Computed values

1. a stack of nitrided GeO2 on Ge(001), interface 2: r2SCAN (remark: one small model of the interface; the same calculation in HSE06 missed its lab check) valence band offset of germanium with amorphous GeO₂, as VBM of germanium minus VBM of the amorphous GeO₂ 2.65 eV, conduction-band discontinuity ΔE_c, amorphous GeO₂ minus Ge 1.02 eV
2. a stack of SiO2 on relaxed Si0.25Ge0.75(001), interface 2: TASK (remark: one small model of the interface; the alloy is an ordered stand-in; the same calculation in HSE06 missed its lab check) height of the Si₀.₂₅Ge₀.₇₅ valence band maximum above that of amorphous SiO₂ 4.14 eV, conduction band minimum of amorphous SiO₂ relative to the Si₀.₂₅Ge₀.₇₅ conduction band minimum 3.54 eV
3. single-layer GaSe stacked on polar single-layer Ga₂Se₃ with the α-In₂Se₃ structure, GaSe (1×1) on the four-coordinate face of the polar monolayer (1×1), the latter strained to match and polarized toward the interface: r2SCAN+rVV10 (remark: not checked against measurements) VB offset (positive when the GaSe edge lies above the polar layer's) -0.871 eV, E_v of GaSe (vacuum level below the polar layer set to zero) -7.185 eV
4. single-layer MoS₂ stacked on polar single-layer Ga₂S₃ with the α-In₂Se₃ structure, 2×2 MoS₂ on the octahedral side of a √3×√3 polar layer strained to match, 30° twist, P away from MoS₂: optB86b-vdW (remark: not checked against measurements) VB offset (positive when the MoS₂ edge lies above the polar layer's) 0.900 eV, E_v of MoS₂ (vacuum level below the polar layer set to zero) -4.713 eV